DFT results

| formula | space group | theory | remark | DOS near E_F (about ±0.4 eV) [states/eV per atom] | DOS spin polarization near E_F [%] | maximum atom-resolved spin moment [Bohr magnetons] |
|---|---|---|---|---|---|---|
| FeNiAs | P31m | BEEF-vdW | not the ground state | 0.864 | -38.59 | 2.326 |